We ran HSE06-D3(BJ)//r2SCAN+rVV10 on the etch step (*Si)2SiCl2 + Cl(g) → (*Si)SiCl3 + *Si• (Cl• breaking the Si-Si back bond; once the site has reacted with 1 Cl2) on (2×1)-reconstructed Si(100) carrying one Cl on every dimer atom (1.18 nm² slab cell) (remark: not checked against measurements; includes the strain of a crowded layer; without the halogen atom's spin-orbit coupling) and found that its adsorption energy of the reactant in the initial state, negative when bound is -0.33 eV. When the etch step (*O)3SiCl + HF(g) → (*O)2SiClF + *OH (HF breaking the Si-O back bond) on amorphous SiO2 with 4.1 OH per nm² (at the Si that starts bonded to O at 1.61, O at 1.63, O at 1.64 and Cl at 2.01 Å, whose 1.64 Å bond breaks, 1.45 nm² cell) is calculated with HSE06-D3(BJ)//r2SCAN+rVV10 with a CCSD(T) cluster correction (remark: not checked against measurements; one patch of a glass that a learned potential made; one site of one small amorphous model; the surface is metastable, as it has a lower form), the energy of adsorption before reaction (negative = favourable) is -0.62 eV and the energy change on forming the product from the separated reactants is -1.17 eV.